{"compound": "rutile SnO2", "space_group": "P42/mnm", "system": "Cr on Sn's site, charge +2, spin 1, about C2v symmetry, nucleus: Sn with 6 O at 2.05 to 2.13 Å, 3.16 Å from the atom with the most spin, mean of 2 alike", "method": "r2SCAN on HSE06 geometries", "remark": "the isotropic part lacks core polarization", "isotropic ¹¹⁹Sn hyperfine coupling a [MHz]": -291, "axial ¹¹⁹Sn hyperfine coupling b (A∥ = a + 2b) [MHz]": -6.29}